Simulation summary

## Ga4 Ni8 Sc2 Ta1 Zr1 [Imm2]
r2SCAN results
near-Fermi-level density of states (DOS, window half-width ≈ 0.4 eV): 0.573 states/eV per atom
ScZrNi4Ga2–ScTaNi4Ga2 mixing energy (P-6m2 endmembers as reference): 0.542 meV atom⁻¹

## Co1 Rh7 [Fm-3m], substitutional Ir impurity at the Rh site (next to 12 Rh), 1/28 substitution
OFR2 results
remark: not the ground state
near-Fermi-level density of states (DOS, window half-width ≈ 0.4 eV): 1.305 states/eV per atom
degree of spin polarisation around EF: -1.41 %
total spin moment per cell: 13.89 μ_B
maximum local spin moment: 2.063 μ_B

## Ag2 Au10 Ca1 [P-1], substitutional Li impurity at the Ag site, 1/4 substitution
GAM results
remark: doubtful
near-Fermi-level density of states (DOS, window half-width ≈ 0.4 eV): 0.262 states/eV per atom

## Ni2VP3 [Pmc21]
r2SCAN results
near-Fermi-level density of states (DOS, window half-width ≈ 0.4 eV): 0.419 states/eV per atom

## fluorite-type PtAl2, substitutional In impurity at the Pt site, 1/16 substitution
LDA results
near-Fermi-level density of states (DOS, window half-width ≈ 0.4 eV): 0.367 states/eV per atom

## Ru4 Sc1 Zr5 [P4/mmm], substitutional Ta impurity at the Zr site (site 3 of 3), 1/20 substitution
OFR2 results
near-Fermi-level density of states (DOS, window half-width ≈ 0.4 eV): 0.788 states/eV per atom

## MgZrRuRh [P4mm], Cu substituting for Mg, 1 in 8
HSE06 results
near-Fermi-level density of states (DOS, window half-width ≈ 0.4 eV): 0.350 states/eV per atom

## rock-salt VN [Fm-3m]
v2-sregTM results
near-Fermi-level density of states (DOS, window half-width ≈ 0.4 eV): 0.834 states/eV per atom

## Ge2Si5C [P3m1], Ga substituting for Si (site 3 of 5), 20% Ga
GFN1-xTB (tight binding) results
near-Fermi-level density of states (DOS, window half-width ≈ 0.4 eV): 0.267 states/eV per atom

## In2 Pd1 Pt1 Ti2 [P-6m2], substitutional Ga impurity at the In site (next to 3 Pd, 2 Pt and 6 Ti), 1/12 substitution
r2SCAN results
near-Fermi-level density of states (DOS, window half-width ≈ 0.4 eV): 0.687 states/eV per atom

## SnSi4Ge5 [R3m]
vdW-DF3-opt2 results
near-Fermi-level density of states (DOS, window half-width ≈ 0.4 eV): 0.077 states/eV per atom

## Al3 Hf2 Pd1 [P63/mmc], substitutional Sn impurity at the Al site, 1/18 substitution
HISS results
near-Fermi-level density of states (DOS, window half-width ≈ 0.4 eV): 0.553 states/eV per atom

## Au5 In4 Ni1 [P-1], substitutional Ga impurity at the In site (next to 4 Au and 2 Ni), 1/12 substitution
r2SCAN+SOC results
near-Fermi-level density of states (DOS, window half-width ≈ 0.4 eV): 0.378 states/eV per atom

## Heusler ZrAu2In [Fm-3m], neutral Au-on-Zr antisite, 32-atom cell
PBEsol results
near-Fermi-level density of states (DOS, window half-width ≈ 0.4 eV): 0.377 states/eV per atom

## Cu1 Pt6 W1 [P4/mmm], substitutional Ga impurity at the Pt site (next to 4 Cu and 8 Pt), 1/24 substitution
r2SCAN results
near-Fermi-level density of states (DOS, window half-width ≈ 0.4 eV): 0.542 states/eV per atom

## Cu1 Ir1 Mg4 [P4/mmm]
r2SCAN+SOC results
near-Fermi-level density of states (DOS, window half-width ≈ 0.4 eV): 0.279 states/eV per atom